First-principles data

When a P$_{As}^{×}$ center in Ta$_{2}$AsP (Imm2, #44) (calculated in a cell of 36 atoms) is calculated with PBEsol, the electronic density of states near the Fermi level (within about 0.4 eV) is 0.191 states/eV per atom.
When CdPb$_{3}$Se$_{2}$Te$_{2}$ (C2/m, #12) is calculated with HSE06@PBE, the computed band gap E$_{g}$ is 0.85 eV.
We ran PBEsol on the Zn$_{2}$SSe (10-10) surface (P6$_{3}$mc, #186) (3.4 Å thick) and found that its electron affinity χ is 3.58 eV.
We ran SevenNet-0 (machine-learned potential) on NbTaSc$_{2}$O$_{8}$ (C2, #5) and found that its atomic volume is 11.4 Å³/atom.
We ran PBEsol on HfTi2N3 (I4/mmm) and found that its lowest zone-center optical phonon frequency (negative if imaginary) is 162.8 cm^-1.
When a V$_{S}^{×}$ center (site 2 of 4) in Sn$_{4}$S$_{5}$Se$_{3}$ (Cm, #8) (24-atom supercell, referenced to the pure elements) is calculated with PBE (remark: doubtful: it includes the strain energy of another functional's geometry), the formation enthalpy is 1.31 eV.
When ScInGa2O6 (Cm) is calculated with RPBE (remark: doubtful: it includes the strain energy of another functional's geometry), the formation energy per atom is -1.90 eV atom⁻¹.
When a sheet of 1T-HfS2 (P-3m1) (5 layers) is calculated with LAK, the electron affinity χ is 5.12 eV.
We ran r2SCAN on the Al$_{4}$CuPt (11-20) surface (R-3m, #166) (6.2 Å thick) and found that its mean nearest-neighbor separation is 2.459 Å, its slab thickness between the outermost nuclei is 4.079 Å and its minimum distance between any two atoms is 2.427 Å.
We ran r2SCAN on the Mo$_{2}$Ti$_{2}$CN (100) surface (I-4m2, #119) (8.5 Å thick) and found that its surface energy is 2.01 J/m2.
We ran PBEsol on a V$_{Y}^{×}$ center (site 2 of 2) in NbTaY$_{2}$O$_{8}$ (C2, #5) (24-atom supercell, referenced to the pure elements) (remark: doubtful: the run may have ended in a false, metastable or unconverged electronic or spin state) and found that its formation enthalpy is 15.13 eV.
When the La$_{2}$SbBi (11-20) surface (R-3m, #166) (9.2 Å thick) is calculated with PBE (remark: doubtful), the electronic density of states near the Fermi level (within about 0.2 eV) is 0.261 states/eV per atom.
When ZnSnSSe (P3m1, #156) is calculated with PBE, the stiffness matrix element C11 is 75.51 GPa, the stiffness matrix element C12 is 27.52 GPa, the stiffness matrix element C13 is 4.10 GPa, the stiffness matrix element C33 is 10.46 GPa and the stiffness matrix element C44 is -3.72 GPa.
We ran HSE06 on a Ge$_{Si}^{×}$ center in Ge$_{3}$SiO$_{8}$ (C2/m, #12) (calculated in a cell of 48 atoms) and found that its computed largest energy gap near the Fermi level is 4.420 eV and its computed electronic gap between occupied and empty levels is 4.420 eV.
We ran LDA on an As$_{P}^{×}$ center (site 2 of 2) in In$_{7}$P$_{2}$As$_{5}$ (R3m, #160) (42-atom supercell, referenced to the pure elements) (remark: doubtful: it includes the strain energy of another functional's geometry) and found that its formation enthalpy is -0.09 eV.
We ran r2SCAN on the AlIn$_{2}$ScN$_{4}$ (010) surface (Cm, #8) (5.1 Å thick) and found that its electron affinity χ is 3.72 eV.